Calculations on Be₂MgO₅Zn₂ (Cm) (+3% (001) biaxial strain) with PBEsol yield a volume of 10 Å³/atom.